1. La2Ga2BrCl (space group #156): hybrid DFT (HSE06) theoretical least direct gap 1.11 eV, theoretical band gap with spin-orbit coupling 0.06 eV, theoretical least direct gap with spin-orbit coupling 1.10 eV
2. Yb2CuGe4O12 (space group #2): DFT (r2SCAN) volume 13 Å³/atom
3. SnH2F2 (space group #4): r²SCAN+rVV10 theoretical band gap 4.1 eV
4. BaCoAm2S5 (space group #140): DFT (r2SCAN) theoretical whole band gap of the insulating spin 2.58 eV
5. Hf3Te (space group #82): DFT (r2SCAN) mean Bader charge (Hf) 0.58 e, mean Bader charge (Te) -1.74 e
6. CaTe2F10 (space group C2/c): r²SCAN+rVV10 mean Bader basin volume (Ca) 12.1 Å³, mean Bader basin volume (Te) 15.6 Å³, mean Bader basin volume (F) 13.3 Å³
7. Eu3Cu8Sn4 (space group #186): DFT (r2SCAN) electrons per atom (filled shells, Eu 5d) 1.8, band centre from the Fermi level (filled shells, Eu 5d) -2.81 eV, electrons per atom (filled shells, Eu 4f) 6.8, band centre from the Fermi level (filled shells, Eu 4f) -0.35 eV, electrons per atom (filled shells, Cu 3d) 9.8, band centre from the Fermi level (filled shells, Cu 3d) -3.09 eV
8. Ba4AgAl (space group #123): r²SCAN+rVV10 states at the Fermi level per eV per atom of its element (Ba 5d) 0.69, states at the Fermi level per eV per atom of its element (Ag 4d) 0.028, states at the Fermi level per eV per atom of its element (Al 3p) 0.72
9. Eu2SI2 (space group #166): r²SCAN+rVV10 formation energy -2.1 eV/atom
10. Ba6Sb3O (space group #36): r²SCAN+rVV10 (remark: metallic, and in good metals electrons carry most of the heat) bulk over shear modulus 3.21, longitudinal sound speed 2.77 km/s, transverse sound speed 1.30 km/s, mean sound speed 1.46 km/s, Debye temperature 123 K, minimum lattice thermal conductivity 0.24 W/(m K)
11. U2AsON (space group #156): DFT (r2SCAN) net magnetic moment 0.8 μB/atom
12. YbRh(CO3)2 (space group P-1): DFT (r2SCAN) nearest neighbours (C–O) 1.27 Å, nearest neighbours (Rh–O) 2.20 Å, nearest neighbours (Yb–O) 2.29 Å
13. Sc2GaSn3 (space group #141): DFT (r2SCAN) mean Bader basin volume (Sc) 12.5 Å³, mean Bader basin volume (Ga) 21.4 Å³, mean Bader basin volume (Sn) 28.7 Å³
14. LiBaSbCl6 (space group P312): r²SCAN+rVV10 shifted to the HSE06 gap refractive index at 589 nm (across c) 1.98, refractive index at 589 nm (along c) 1.96
15. Ca2YRh9 (space group #166): DFT (r2SCAN) shear modulus 55.4 GPa, Young's modulus 149 GPa, Poisson ratio 0.34, density 8.84 g/cm³, hydrostatic bulk modulus 157 GPa, universal anisotropy index 0.96
16. ThPtAl4Ge2 (space group R-3m): DFT (r2SCAN) interband ε2 (3 eV) 13, interband ε2 (5 eV) 11